Computed values

Crystal, Symmetry, System, Functional, Remark, Result
InAsTe3, P21/m, holes, r2SCAN+SOC, "The undoped crystal's own electrons and holes change the coefficient by 10 μV/K or more up to 10²⁰ per cm³ at 300 K, up to 10²¹ at 600 K and up to 10²¹ at 900 K, and the second set's often at heavier doping and lower temperature too. Those values, of which some even have their sign reversed, hang on the overlap, and on giving electrons and holes the same relaxation time. r2SCAN can close a real gap. HSE06 gives these bands a gap of 0.09 eV", Seebeck coefficient at 900 K (doping 1e+18 per cm³) -70 μV/K; Seebeck coefficient at 900 K (doping 1e+19 per cm³) -66 μV/K; Seebeck coefficient at 900 K (doping 1e+20 per cm³) -20 μV/K; Seebeck coefficient at 900 K (doping 1e+21 per cm³) 120 μV/K
ordered Cd₀.₅Zn₀.₅Se₀.₅S₀.₅, R3m, n-type carriers, r2SCAN+SOC, -, Seebeck coefficient at 900 K (doping 1e+18 per cm³) -394 μV/K; Seebeck coefficient at 900 K (doping 1e+19 per cm³) -208 μV/K; Seebeck coefficient at 900 K (doping 1e+20 per cm³) -75 μV/K
Ag2GeTe2S, Cmc21, electrons, r2SCAN+SOC, "The undoped crystal's own electrons and holes change the coefficient by 10 μV/K or more up to 10¹⁹ per cm³ at 600 K and up to 10²⁰ at 900 K, and the second set's often at heavier doping and lower temperature too. Those values hang on the gap, and on giving electrons and holes the same relaxation time. r2SCAN usually makes a gap too narrow. HSE06 gives these bands a gap of 0.62 eV", Seebeck coefficient at 900 K (doping 1e+18 per cm³) -61 μV/K; Seebeck coefficient at 900 K (doping 1e+19 per cm³) -106 μV/K; Seebeck coefficient at 900 K (doping 1e+20 per cm³) -197 μV/K; Seebeck coefficient at 900 K (doping 1e+21 per cm³) -99 μV/K
cubic RbCdF₃, Pm3̄m, n-type carriers, r2SCAN+SOC, -, Seebeck coefficient at 900 K (doping 1e+18 per cm³) -533 μV/K; Seebeck coefficient at 900 K (doping 1e+19 per cm³) -336 μV/K; Seebeck coefficient at 900 K (doping 1e+20 per cm³) -154 μV/K
antarcticite (CaCl₂·6H₂O), -, n-type carriers, r2SCAN+SOC, -, Seebeck coefficient at 900 K (doping 1e+18 per cm³) -538 μV/K; Seebeck coefficient at 900 K (doping 1e+19 per cm³) -342 μV/K; Seebeck coefficient at 900 K (doping 1e+20 per cm³) -159 μV/K
ordered CdTe₀.₇₅Se₀.₂₅, Pmm2, n-type carriers, r2SCAN+SOC, -, Seebeck coefficient at 900 K (doping 1e+18 per cm³) -340 μV/K; Seebeck coefficient at 900 K (doping 1e+19 per cm³) -166 μV/K
Bi3Mg2Sb3O14, R-3m, holes, r2SCAN+SOC, -, Seebeck coefficient at 900 K (doping 1e+18 per cm³) 803 μV/K; Seebeck coefficient at 900 K (doping 1e+19 per cm³) 605 μV/K; Seebeck coefficient at 900 K (doping 1e+20 per cm³) 406 μV/K; Seebeck coefficient at 900 K (doping 1e+21 per cm³) 206 μV/K
NaNbSe₂, P6₃/mmc, holes, HSE06+SOC, -, Seebeck coefficient at 900 K (doping 1e+18 per cm³) 430 μV/K; Seebeck coefficient at 900 K (doping 1e+19 per cm³) 455 μV/K; Seebeck coefficient at 900 K (doping 1e+20 per cm³) 266 μV/K; Seebeck coefficient at 900 K (doping 1e+21 per cm³) 106 μV/K
HP2-SiS2, P21/c, electrons, HSE06+SOC, -, Seebeck coefficient at 900 K (doping 1e+18 per cm³) -652 μV/K; Seebeck coefficient at 900 K (doping 1e+19 per cm³) -454 μV/K; Seebeck coefficient at 900 K (doping 1e+20 per cm³) -257 μV/K; Seebeck coefficient at 900 K (doping 1e+21 per cm³) -82 μV/K
In2Se5, Cc, electrons, r2SCAN+SOC, -, Seebeck coefficient at 900 K (doping 1e+18 per cm³) -553 μV/K; Seebeck coefficient at 900 K (doping 1e+19 per cm³) -358 μV/K; Seebeck coefficient at 900 K (doping 1e+20 per cm³) -189 μV/K; Seebeck coefficient at 900 K (doping 1e+21 per cm³) -93 μV/K
KPt2S3, R-3m, holes, r2SCAN+SOC, "The undoped crystal's own electrons and holes change the coefficient by 10 μV/K or more up to 10¹⁸ per cm³ at 900 K, and the second set's often at heavier doping and lower temperature too. Those values hang on the gap, and on giving electrons and holes the same relaxation time. r2SCAN usually makes a gap too narrow. HSE06 gives these bands a gap of 2.03 eV", Seebeck coefficient at 900 K (doping 1e+18 per cm³) 608 μV/K; Seebeck coefficient at 900 K (doping 1e+19 per cm³) 580 μV/K; Seebeck coefficient at 900 K (doping 1e+20 per cm³) 383 μV/K; Seebeck coefficient at 900 K (doping 1e+21 per cm³) 188 μV/K
rhombohedral KNbO₃, -, holes, r2SCAN+SOC, -, Seebeck coefficient at 900 K (doping 1e+18 per cm³) 855 μV/K; Seebeck coefficient at 900 K (doping 1e+19 per cm³) 657 μV/K; Seebeck coefficient at 900 K (doping 1e+20 per cm³) 458 μV/K; Seebeck coefficient at 900 K (doping 1e+21 per cm³) 260 μV/K